DFT results

Compound; Space group; System; Functional; Remark; Result
Pa2N3Cl; C2/m; -; r2SCAN+rVV10; -; "upper limit of the phonon spectrum 768 1/cm; highest long-wavelength LO phonon frequency ω_LO 704 1/cm; average phonon frequency 307 1/cm; Debye temperature Θ_D based on the mean phonon frequency ⟨ω⟩ 589 K; largest phonon band gap 0 1/cm; vibrational zero-point energy 57.1 meV atom⁻¹"
LaI3; Cmcm; at 600 K; r2SCAN+rVV10; -; "ω at 50% κ_ph accumulation 32 1/cm; ω at 90% κ_ph accumulation 93 1/cm"
CuScSnS₄; Imma, no. 74; -; r2SCAN; -; "1D u_rms(Cu) at 298 K 0.116 Å; 1D u_rms(Sc) at 298 K 0.096 Å; 1D u_rms(Sn) at 298 K 0.091 Å; 1D u_rms(S) at 298 K 0.089 Å"
MnHfSe₄; P2/m, no. 10; -; r2SCAN+rVV10; -; "Mn-projected ⟨ω_ph⟩ 201 1/cm; Hf-projected ⟨ω_ph⟩ 99 1/cm; Se-projected ⟨ω_ph⟩ 147 1/cm"
Pt₉Cu₃B₅; P6̄2m, no. 189; electrons in the conduction band; r2SCAN+SOC; The undoped crystal's own electrons and holes change the coefficient by 10 μV/K or more up to 10²¹ per cm³ at 300 K, up to 10²¹ at 600 K and up to 10²¹ at 900 K, and the second set's often at heavier doping and lower temperature too. Those values hang on the overlap, and on giving electrons and holes the same relaxation time. r2SCAN can close a real gap. HSE06 gives these bands no gap; "Seebeck coefficient (1e+18 cm⁻³ doping, 300 K) -12 μV K⁻¹; Seebeck coefficient (1e+19 cm⁻³ doping, 300 K) -12 μV K⁻¹; Seebeck coefficient (1e+20 cm⁻³ doping, 300 K) -12 μV K⁻¹; Seebeck coefficient (1e+21 cm⁻³ doping, 300 K) -13 μV K⁻¹"
ullmannite-type IrSbSe; -; at 600 K; r2SCAN; -; "median mean free path Λ of thermal energy carriers 64 nm; median group velocity v_g of the heat carriers 2.6 km s⁻¹; median heat-carrier lifetime 18 ps"
HfCoAs; Pnma, no. 62; -; r2SCAN+SOC; The undoped crystal's own electrons and holes change the coefficient by 10 μV/K or more up to 10²¹ per cm³ at 300 K, up to 10²¹ at 600 K and up to 10²¹ at 900 K, and the second set's often at heavier doping and lower temperature too. Those values, of which some even have their sign reversed, hang on the overlap, and on giving electrons and holes the same relaxation time. r2SCAN can close a real gap. HSE06 gives these bands no gap; "Seebeck coefficient α at room temperature without doping -33 μV K⁻¹; Seebeck coefficient α at 600 K without doping -43 μV K⁻¹; Seebeck coefficient α at 900 K without doping -44 μV K⁻¹"
CuSi₂P₃; Cc, no. 9; -; r2SCAN; -; "upper limit of the phonon spectrum 535 1/cm; highest long-wavelength LO phonon frequency ω_LO 535 1/cm; average phonon frequency 305 1/cm; Debye temperature Θ_D based on the mean phonon frequency ⟨ω⟩ 585 K; largest phonon band gap 26 1/cm; vibrational zero-point energy 56.7 meV atom⁻¹"
CaTi(BO₃)₂; R3̄, no. 148; -; r2SCAN; -; "Ca-projected ⟨ω_ph⟩ 198 1/cm; Ti-projected ⟨ω_ph⟩ 311 1/cm; B-projected ⟨ω_ph⟩ 887 1/cm; O-projected ⟨ω_ph⟩ 502 1/cm"
3R-NbSe₂; -; -; r2SCAN+rVV10; -; net magnetization 0.30 Bohr magnetons per atom
Li₃AlGeO₅; Pna2₁, no. 33; -; r2SCAN; -; "maximum longitudinal piezoelectric stress coefficient 1.05 C m⁻²; maximum longitudinal piezoelectric coefficient d_33* 9.3 pC/N; max. piezo charge constant d (shear mode) 11.7 pC/N; hydrostatic piezoelectric strain coefficient (magnitude) 1.2 pC/N; maximum longitudinal piezoelectric voltage coefficient 126 mV m/N; maximum k_t² 10.4 %"
Zn₂Mn₃O₈; P6₃mc, no. 186; -; r2SCAN+U; -; "upper limit of the phonon spectrum 727 1/cm; average phonon frequency 406 1/cm; Debye temperature Θ_D based on the mean phonon frequency ⟨ω⟩ 778 K; largest phonon band gap 0 1/cm; vibrational zero-point energy 75.4 meV atom⁻¹; gravimetric heat capacity at constant volume (298 K) 0.550 J/g·K"